DFT results

r2SCANh, of the electrons alone, at long wavelengths predicts that AlTa2O6 (space group Cmmm) has a refractive index anisotropy (Δn) of 0.463 and a n of 2.393.